When H2 adsorbed on a full inhibitor layer of hexamethyldisilazane (bound by SiMe3(NHSiMe3) + H* → SiC3H9* + SiC3H11N; 2.8 per nm²) on non-crystalline SiO2 with 4.1 surface OH groups per square nanometer (10 Pa gas pressure, 1.45 nm² cell) is calculated with transition-state theory on HSE06-D3(BJ)//r2SCAN+rVV10 (remark: r2SCAN+rVV10 missed its lab check on layers' densities and losses; one patch of a glass that a learned potential made; the slab has a lower form), the log10 of the equilibrium fractional coverage by the intact molecule at 250 °C, ignoring reactions is -6.5.